According to rev-vdW-DF2, an ordered monolayer of the thiol C10H5F17S (R-SH → RS* + ½ H2, R = 1H,1H,2H,2H-perfluorodecyl) on bare Mo(110) (2.38 molecules per nm², 1 per cell) (remark: this kind of calculation missed its lab check; such changes were mostly too negative) has a coating-induced work function change of -0.01 eV.
At the PBE0-D3(BJ)//ωB97X-D3(BJ) level, the reactant complex of the gas-phase protolysis Cu(iPr-amd) + HI → CuI + HiPr-amd (singlet; HiPr-amd: N,N'-diisopropylacetamidine, iPr-amd: N,N'-diisopropylacetamidinate) (remark: not checked against measurements) shows a H(298 K) − ΣH(free reactants, 298 K) of -110.2 kJ mol⁻¹.
According to optB88-vdW//rev-vdW-DF2, the reaction AlH2(MeCp)* → AlH2* + (MeCp)* on Al/Sc-terminated Al3Sc(111) (remark: this method puts whole depositions too far uphill) has a surface reaction energy ΔE, each adsorbate in its own cell of -0.91 eV.
At the rev-vdW-DF2 level, the reaction cyclo[CH(CH(CH3)2)CH2CH2CH(CH3)CH2CH2]* → cyclo[C(CH(CH3)2)CH2CH2CH(CH3)CH2CH2]* + H* on Ru(10-11) (remark: a lower path, on which other bonds change too, may exist) shows a d_TS(C-H), breaking bond of 1.63 Å, an abs(ν_imag) at the TS, rigid slab of 765 cm⁻¹, a net Bader charge on the adsorbate in the activated complex of -0.12 e and a ΔZPE‡ (forward) of -0.18 eV.
According to HSE06 on r²SCAN+rVV10 geometries, a free-standing ZrO2 slab (parent phase: monoclinic P21/c, orientation: (100), cation layers: 6) (3 H2O(ads) per side per cell, cell area 28 Å²) (remark: this method missed its lab check; some molecules are loosely bound and turn easily; sensitive to the arrangement of H; the k-mesh can miss a band edge) has an ionisation potential from the bulk valence band maximum averaged over the two faces of 7.33 eV.
At the r²SCAN molecular dynamics level, one impact of a neutral 12 eV He atom on clean (100) surface of silicon with buckled dimers in a p(2×2) arrangement (normal incidence, impact parameters 1.79 Å to top-layer Si and 0.84 Å to Si at depth 1.4 Å, slab at 0 K, depth measured from the topmost host atom, positive inward) (remark: one trajectory, not a mean) shows a kinetic energy of the impinging particle at a simulation time of 0.5 fs of 11.93 eV, a kinetic energy of the impinging particle at a simulation time of 3.3 fs of 11.73 eV, a kinetic energy of the impinging particle at a simulation time of 6 fs of 11.17 eV, a kinetic energy of the impinging particle at a simulation time of 8.9 fs of 10.05 eV, a kinetic energy of the impinging particle at a simulation time of 11.9 fs of 8.71 eV and a kinetic energy of the impinging particle at a simulation time of 15.2 fs of 7.27 eV.
According to HSE06-D3(BJ)//r²SCAN+rVV10, the reaction N-H* + MoO2Br2 → N-MoO2Br* + HBr on amorphous Si3N4 with 4.3 NH2 and 4.3 NH per nm² (1.16 nm² cell) (remark: not checked against measurements; its edge-sharing tetrahedra may be unusually reactive; one patch of a glass that a learned potential made; the slab has a lower form) has an E(separated products) − E(separated reactants) of -0.35 eV and an E(separated products) − E(separated reactants), with the surface annealed of -0.42 eV.
According to RPBE//r²SCAN+rVV10, the removal of one surface atom as Cu(g) on Cu(110) slab, initially bare, with O surface coverage of 1.4 atoms per square nanometre (lateral cell area of 0.72 nm²) (remark: not checked against measurements; an upper bound) has an energy cost of removal at the easiest site found, with any ligands abstracted from the surface of 3.23 eV.